Calculated properties

Crystal; Symmetry; Method; Permittivity at 633 nm (ε1); Permittivity at 633 nm (ε2)
monoclinic Ca-In-Al compound Ca4InAl; C2/c, No. 15; r2SCAN; -10; 12
orthorhombic Sc2Nb3Si3 (scandium niobium silicide); Amm2, No. 38; r2SCAN; 3.3; 23
orthorhombic Sr-Ag-Al compound SrAgAl3; Cmcm, No. 63; r2SCAN; -4.8; 19
Ca2Zn4GaSi3; P-4m2; r2SCAN; 13; 18
LaYRhPd; Amm2; r2SCAN; 2.0; 21
Pd2RhTe6; C2/m; r2SCAN+rVV10; -0.56; 21
orthorhombic Pd-Au-Zn compound Pd3Au4Zn4; Immm, No. 71; r2SCAN; -14; 9.2
tetragonal V-Co-Ni compound VCo3Ni4; I4/mmm, No. 139; r2SCAN; -10; 45
Er; P63/mmc; r2SCAN; 2.1; 18
La2MnAl3; R-3m; r2SCAN; -5.9; 24
orthorhombic Nb4NiC2 (niobium nickel carbide); Cmcm, No. 63; r2SCAN; 2.3; 23
GdCu; Pm-3m; r2SCAN; -4.0; 8.4
rhombohedral Sc8NSe4S3; R-3m, No. 166; r2SCAN; -2.5; 7.7
orthorhombic Y-Al compound Y3Al5; Cmcm, No. 63; r2SCAN; -1.5; 15
orthorhombic La-Mg-Pt compound LaMg5Pt2; Immm, No. 71; r2SCAN; -12; 11
monoclinic Pt-Bi compound Pt3Bi4; C2/m, No. 12; r2SCAN; -13; 22
tetragonal Ti2VPtC (titanium vanadium platinum carbide); P4/mmm, No. 123; r2SCAN; 6.6; 24
cubic Ti-In compound Ti3In; Pm-3m, No. 221; r2SCAN; -6.8; 25
ScNi2Si; P63/mmc; r2SCAN; 1.4; 11
YVMnSi2; I-4m2; r2SCAN; 8.2; 22
tetragonal Ba-Y-Au compound BaYAu; P4/nmm, No. 129; r2SCAN; -3.0; 10
Pt2AgAu9; P4/mmm; r2SCAN; -7.5; 13
orthorhombic BiSc6S4 (bismuth scandium sulfide); Cmcm, No. 63; r2SCAN; -6.9; 8.7
tetragonal Tl-Pb compound Tl8Pb; I4/mmm, No. 139; r2SCAN; -17; 18
tetragonal Ti-Pd-Zn compound Ti4Pd5Zn; P4/mmm, No. 123; r2SCAN; -5.2; 16
monoclinic La6GeSe2S3; C2/m, No. 12; r2SCAN+rVV10; 0.73; 5.6
tetragonal HoOs2Si2 (holmium osmium silicide); I4/mmm, No. 139; r2SCAN; -0.10; 7.7
hexagonal Ti2AlN (titanium aluminum nitride); P63/mmc, No. 194; r2SCAN; 6.0; 14
hexagonal Zr6PTe2; P-62m, No. 189; r2SCAN; -0.52; 32
tetragonal La-Mg-Ga compound La2MgGa7; P-4m2, No. 115; r2SCAN; 0.22; 28
Ca4MgRh; C2/c; r2SCAN; -8.0; 7.2
cubic Cr-Mn-Ru compound CrMn2Ru; Fm-3m, No. 225; r2SCAN; 1.7; 18